Computed values

wurtzite AlN (P63mc), Y on Al's site next to interstitial N, charge 0, spin 1/2, about Cs symmetry, nucleus: Al with 4 N at 1.90 to 1.92 Å, 2.96 Å from the atom with the most spin
functional: HSE06
remark: the isotropic part lacks core polarization
²⁷Al Fermi contact coupling A_iso: -2.50 MHz
axial part b of the aluminum-27 hyperfine interaction (A∥ = A_iso + 2b): 0.44 MHz

theta-Al2O3 (C2/m), Hf on Al's site next to Mg on Al's site, charge -1, spin 1/2, on the Al site with 6 O at a mean 1.93 Å and the Al site with 6 O at a mean 1.93 Å, about C1 symmetry, nucleus: Al with 6 O at 1.82 to 1.94 Å, 3.04 Å from the atom with the most spin
functional: PBEsol on HSE06 geometries
remark: the isotropic part lacks core polarization
²⁷Al Fermi contact coupling A_iso: 84.9 MHz
axial part b of the aluminum-27 hyperfine interaction (A∥ = A_iso + 2b): 1.55 MHz

HfSiO4 (I41/amd), Al on Si's site next to a vacancy of O, charge 0, spin 1/2, about Cs symmetry, nucleus: Al with 3 O at 1.72 Å, part of the defect and with the most spin
functional: PBEsol on HSE06 geometries
remark: the isotropic part lacks core polarization
²⁷Al Fermi contact coupling A_iso: 316 MHz
axial part b of the aluminum-27 hyperfine interaction (A∥ = A_iso + 2b): 25.2 MHz